DFT results

monoclinic HfO₂, Ba_Hf–Hᵢ complex, charge 0, spin 1/2, about C1 symmetry, nucleus: Hf with 7 O at 1.98 to 2.35 Å, 2.28 Å from the atom with the most spin; PBEsol on HSE06 geometries (remark: this charge is never the stable one; the isotropic part lacks core polarization); A_iso(¹⁷⁷Hf) -15.5 MHz; dipolar ¹⁷⁷Hf hyperfine coupling constant T (A∥ = a_iso + 2T) -0.40 MHz